Computed values

| Compound | Symmetry | System | Theory | Result |
|---|---|---|---|---|
| Ti7Zn16PbO32 | C2/m, no. 12 | (22-1) facet | r2SCAN | E_surf 1.0 J/m2 |
| RuBi3O7 | C2221, no. 20 | - | HSE06 | computed smallest direct gap 1.10 eV |